Computed values

Calculations on an ultrathin sheet of SSeSn with rSCAN (remark: doubtful) yield an EA of 5.42 eV.